BiGaO3(11-20) surface (space group R3c), slab thickness = 11.0 Å
functional: PBEsol+D3
conduction band minimum below the vacuum level: 4.09 eV

NaZnP(100) surface (space group P4/nmm), slab thickness = 12.0 Å
functional: PBE+D3
γ_surf: 0.92 J/m²

sodium hydrosulfide (space group P21/m), neutral interstitial H, cell size N_atoms = 36
functional: LAK
computed maximum gap around the Fermi energy: 2.293 eV
computed HOMO-LUMO energy gap ΔE_HL: 0.908 eV

InGaPAs (space group P3m1)
functional: DFT-PBE
lattice constant a: 4.129 Å
cell length c: 6.797 Å
mass per unit volume: 4.806 g/cm³
mean NN distance: 2.465 Å
shortest interatomic distance: 2.394 Å

2H-SiGe, Ge-site As, 1 out of 18
functional: PET-OMAD-S (machine-learned potential)
substitutional energy: 0.30 eV

alpha-magnesium hydride(001) surface (space group P42/mnm), slab thickness = 9.0 Å
functional: r2SCAN+D4
conduction band minimum below the vacuum level: 1.68 eV

silica (space group P1), O-site N (site 5 of 8), 12.5% N doping
functional: DFT-PBEsol
total spin moment m_s of the cell: 1 μB
highest spin magnetic moment among all atomic sites: 0.522 μB

SnPtSeS3, atomically thin sheet
functional: HSE06@PBE
computed energy gap: 1.75 eV

alpha-quartz germanium dioxide(0001) surface (space group P3221), slab thickness = 9.5 Å
functional: DFT-PBEsol
mean NN distance: 1.763 Å
geometric slab thickness excluding atomic radii: 7.358 Å
shortest interatomic distance: 1.743 Å

Cu4Br3Cl (space group P-43m)
functional: DFT-PBEsol
directionally averaged hole effective mass (harmonic mean): 0.439 m₀
G_VRH: 11.61 GPa
Hill Young's modulus E_H: 32.60 GPa
maximum zone-centre phonon frequency ω_max of the modelled cell: 225.9 cm^-1
excess enthalpy over a mechanical mixture of F-43m CuCl and F-43m CuBr: 3.004 meV/atom
Poisson's ratio (Hill): 0.403

hafnium titanate(001) surface (space group P2/c), slab thickness = 10.2 Å
functional: r2SCAN+D3(BJ)-ATM
remark: doubtful: it includes the strain energy of another functional's geometry
γ_surf: 1.64 J/m²

FeB-type HfSi (space group Pnma), (010) surface, 7.5 Å film
functional: DFT-PBEsol
electron work function: 3.67 eV